Computed values

Task: estimate the r²SCAN+rVV10 with HSE06 band edges result for Fm-3m SrO(100) on Fd-3m Si(100).
Answer: valence offset (film less substrate) -2.44 eV and conduction offset (film less substrate) 1.22 eV

Q: What does r²SCAN+rVV10 with HSE06 band edges give for monoclinic PbTi₃O₇(100) with a pyrochlore La₂Zr₂O₇(110) overlayer?
A: The valence offset (film less substrate) is -1.19 eV and the conduction offset (film less substrate) is 1.07 eV.

Q: What does r²SCAN+rVV10 with HSE06 band edges give for monoclinic Te₂O₅(100) with a hexagonal BN(0001) overlayer?
A: The valence offset (film less substrate) is 2.03 eV and the conduction offset (film less substrate) is 4.22 eV.

Task: estimate the r²SCAN+rVV10 with HSE06 band edges result for cubic MgSe₂(100) with a cubic NaCl(100) overlayer.
Answer: valence offset (film less substrate) -2.48 eV and conduction offset (film less substrate) 1.54 eV

Task: estimate the r²SCAN+rVV10 with HSE06 band edges result for Pnma LaLuO3(100) on Pnma LaYO3(100).
Answer: valence offset (film less substrate) -0.0379 eV and conduction offset (film less substrate) 0.162 eV

Q: What does r²SCAN+rVV10 with HSE06 band edges give for Pm-3m ScF3(100) on F-43m AlP(100), fit 2?
A: The valence offset (film less substrate) is -5.04 eV and the conduction offset (film less substrate) is 1.49 eV.

Q: What does r²SCAN+rVV10 with HSE06 band edges give for Fm-3m CaSe(100) on I-42d CuAlTe2(110), fit 2?
A: The valence offset (film less substrate) is -1.33 eV and the conduction offset (film less substrate) is -0.599 eV.

Task: estimate the r²SCAN+rVV10 with HSE06 band edges result for I41/amd ScPO4(110) on P42/mnm TiO2(100), fit 2.
Answer: valence offset (film less substrate) -0.790 eV and conduction offset (film less substrate) 2.54 eV

Q: What does r²SCAN+rVV10 with HSE06 band edges give for tetragonal AgGaSe₂(110) with a cubic NaCl(100) overlayer?
A: The valence offset (film less substrate) is -2.29 eV and the conduction offset (film less substrate) is 3.01 eV.

Q: What does r²SCAN+rVV10 with HSE06 band edges give for P4/nmm BiOBr(001) on P4/nmm LaSF(001)?
A: The valence offset (film less substrate) is -1.03 eV and the conduction offset (film less substrate) is -0.584 eV.

Q: What does r²SCAN+rVV10 with HSE06 band edges give for cubic CsBr(110) with a tetragonal ZnSnAs₂(110) overlayer?
A: The valence offset (film less substrate) is 2.91 eV and the conduction offset (film less substrate) is -2.02 eV.

Q: What does r²SCAN+rVV10 with HSE06 band edges give for cubic C(100) with a hexagonal Sc₂O₂S(0001) overlayer?
A: The valence offset (film less substrate) is -1.75 eV and the conduction offset (film less substrate) is -3.81 eV.

Task: estimate the r²SCAN+rVV10 with HSE06 band edges result for Fm-3m HfO2(111) on C2/m MnPS3(001).
Answer: valence offset (film less substrate) -0.805 eV and conduction offset (film less substrate) 1.64 eV

Task: estimate the r²SCAN+rVV10 with HSE06 band edges result for rhombohedral BaTiO₃(112̄0) with a cubic AlAs(110) overlayer, lattice match 2.
Answer: valence offset (film less substrate) 1.70 eV and conduction offset (film less substrate) 0.0102 eV

Q: What does r²SCAN+rVV10 with HSE06 band edges give for trigonal SrMg₂Bi₂(0001) with a cubic ZnSe(100) overlayer?
A: The valence offset (film less substrate) is -1.78 eV and the conduction offset (film less substrate) is 0.00182 eV.

Task: estimate the r²SCAN+rVV10 with HSE06 band edges result for tetragonal Cu₂ZnGeSe₄(001) with a rock-salt LiF(100) overlayer.
Answer: valence offset (film less substrate) -4.81 eV and conduction offset (film less substrate) 6.25 eV

Q: What does r²SCAN+rVV10 with HSE06 band edges give for trigonal La₂O₂S(0001) with a cubic PbS(100) overlayer, lattice match 2?
A: The valence offset (film less substrate) is 1.55 eV and the conduction offset (film less substrate) is -2.08 eV.

Task: estimate the r²SCAN+rVV10 with HSE06 band edges result for orthorhombic MgB₇(001) with a cubic BaF₂(110) overlayer, lattice match 3.
Answer: valence offset (film less substrate) -5.16 eV and conduction offset (film less substrate) 1.52 eV

Q: What does r²SCAN+rVV10 with HSE06 band edges give for SiC(110) [F4̄3m] with a rhombohedral TlBiTe₂(101̄4) overlayer?
A: The valence offset (film less substrate) is 1.04 eV and the conduction offset (film less substrate) is -0.992 eV.

Q: What does r²SCAN+rVV10 with HSE06 band edges give for delafossite CuCrO₂(11̄02) with a cubic LiBr(100) overlayer?
A: The valence offset (film less substrate) is -1.56 eV and the conduction offset (film less substrate) is 1.31 eV.

Q: What does r²SCAN+rVV10 with HSE06 band edges give for fluorite-type HgF₂(100) with a rock-salt LiF(100) overlayer?
A: The valence offset (film less substrate) is -0.762 eV and the conduction offset (film less substrate) is 8.60 eV.

Q: What does r²SCAN+rVV10 with HSE06 band edges give for triclinic HfZrO₄(001) [baddeleyite (001)] with a cubic AlP(110) overlayer?
A: The valence offset (film less substrate) is 2.04 eV and the conduction offset (film less substrate) is -1.07 eV.

Task: estimate the r²SCAN+rVV10 with HSE06 band edges result for F-43m CuBr(110) on Fddd Sc2Se3(001).
Answer: valence offset (film less substrate) -0.282 eV and conduction offset (film less substrate) 0.656 eV

Task: estimate the r²SCAN+rVV10 with HSE06 band edges result for triclinic Ca₂V₂O₇(100) with a hexagonal CdS(112̄0) overlayer, lattice match 2.
Answer: valence offset (film less substrate) 1.98 eV and conduction offset (film less substrate) -0.335 eV